{"formula": "Ag1 Cd1 In1 Se3", "sg": "Cm", "xc": "GW (G₀W₀@r²SCAN)", "calculated smallest direct gap [eV]": 0.574}